Computed values

With RPBE//rev-vdW-DF2, we obtain for NO-covered Si/Ti-terminated Ti5Si3(0001) (periodic surface cell of 1.44 square nanometres) (remark: not checked against measurements) a mean adsorption energy per adsorbate at 2.1 per nm² (negative values mean binding) of -3.58 eV, a mean adsorption energy per adsorbate at 2.8 per nm² (negative values mean binding) of -3.18 eV and a mean adsorption energy per adsorbate at 3.5 per nm² (negative values mean binding) of -2.90 eV.

With RPBE//rev-vdW-DF2, we obtain for an adlayer of NH3 on Al/Ru-terminated RuAl(110) (1.01 nm² cell) (remark: not checked against measurements; at best metastable in rev-vdW-DF2) a mean adsorption energy per adsorbate at 6.9 per nm² (negative values mean binding) of -0.11 eV.

With r2SCAN+rVV10//rev-vdW-DF2, we obtain for an adlayer of CH2CHCHCH2 on Ir(100) (1.19 nm² cell) (remark: a forced packing, past saturation) a mean adsorption energy per adsorbate at 4.2 per nm² (negative values mean binding) of -2.46 eV.

Calculations on an adlayer of NO on Rh(100) (1.16 nm² cell) with rev-vdW-DF2 yield a mean adsorption energy per adsorbate at 12.0 per nm² (negative values mean binding) of -2.50 eV and a mean adsorption energy per adsorbate at 13.8 per nm² (negative values mean binding) of -2.38 eV.

Calculations on CH3/NiAl(100) adlayer system with Al termination (periodic surface cell of 1.0 square nanometres) with r2SCAN+rVV10//rev-vdW-DF2 (remark: not checked against measurements) yield a mean adsorption energy per adsorbate at 1.0 per nm² (negative values mean binding) of -2.61 eV, a mean adsorption energy per adsorbate at 6.0 per nm² (negative values mean binding) of -2.55 eV, a mean adsorption energy per adsorbate at 7.0 per nm² (negative values mean binding) of -2.51 eV, a mean adsorption energy per adsorbate at 8.0 per nm² (negative values mean binding) of -2.47 eV, a mean adsorption energy per adsorbate at 9.0 per nm² (negative values mean binding) of -2.40 eV and a mean adsorption energy per adsorbate at 10.0 per nm² (negative values mean binding) of -2.23 eV.

Calculations on adsorbed NO on Al/Cu-terminated η2-CuAl(001), axes b < c < a (periodic surface cell of 1.23 square nanometres) with optB88-vdW//rev-vdW-DF2 (remark: not checked against measurements) yield a mean adsorption energy per adsorbate at 0.8 per nm² (negative values mean binding) of -2.79 eV.

With optB88-vdW//rev-vdW-DF2, we obtain for NO/θ-CuAl2(101) (Al/Cu-terminated) (periodic surface cell of 1.41 square nanometres) (remark: not checked against measurements; the surface itself rearranges; at best metastable in rev-vdW-DF2) a mean adsorption energy per adsorbate at 2.8 per nm² (negative values mean binding) of -3.20 eV, a mean adsorption energy per adsorbate at 7.1 per nm² (negative values mean binding) of -2.83 eV and a mean adsorption energy per adsorbate at 8.5 per nm² (negative values mean binding) of -2.43 eV.